Computed values

HSE06 hybrid DFT run on an Al vacancy near the interface of SiO2 on the polar faces of Al0.25Ga0.75N, 5.8 Å into the Al0.25Ga0.75N from interface 1, the metal face, (0001), of Al0.25Ga0.75N against SiO2, at a site bonded to 4 N (remark: one site in one model; a metastable level; a broken-symmetry spin state; this method missed its lab check) finished: Et − Ev (+1/0), Al0.25Ga0.75N = 0.90 eV, trap depth below the Al0.25Ga0.75N conduction band edge, +1/0 transition = 2.82 eV, defect level (+1/0) above EV of a-SiO2 = 1.80 eV, EC − Et (+1/0, a-SiO2) = 5.67 eV
HISS run on N3≡Ga• + OH near the polar-face Si3N4/Al0.25Ga0.75N interface, 0.6 Å into the Al0.25Ga0.75N from interface 1, the metal face, (0001), of Al0.25Ga0.75N against Si3N4 (remark: one site in one model; a metastable level in HSE06; a lower structure may be missing; the passivant also bonds to other atoms; the carrier is trapped on other atoms nearby; its depth differs with its charge; the same calculation in HSE06 missed its lab check) finished: Et − Ev (+2/+1), Al0.25Ga0.75N = 1.45 eV, Et − Ev (+2/0), Al0.25Ga0.75N = 1.15 eV